crystal  symmetry  case  functional  remark  result
Zr2PdN  R-3m, no. 166  -  r2SCAN+rVV10  -  density of states within about 0.2 eV of the Fermi energy 0.683 states/eV per atom; avg. Fermi velocity v_F 3.321 10⁵ m/s
Ta2SiGe  Cmmm  -  r2SCAN  -  density of states within about 0.2 eV of the Fermi energy 0.391 states/eV per atom; avg. Fermi velocity v_F 7.794 10⁵ m/s
PdCoO2 delafossite  -  pressure: 7.5 GPa  HSE06  -  density of states within about 0.2 eV of the Fermi energy 0.075 states/eV per atom
Hf2TiMnAl3  P6mm  +2% uniaxial strain along [11-20]  HSE06  doubtful  density of states within about 0.2 eV of the Fermi energy 0.268 states/eV per atom; degree of spin polarisation around E_F 43.34 %; maximum spin magnetic moment on a single atom 3.873 μ_B